Computed values

crystal & case & theory & energy relative to the P63mc (form 1) structure [meV/atom] \\
\hline
8H-SiC & started as P63mc (form 2) & PET-OMAD-S (machine-learned potential) & 0.32 \\